Simulation summary

1. NaAlS₂ (R-3m): r2SCAN meta-GGA cell volume per atom 17.8 Å3/atom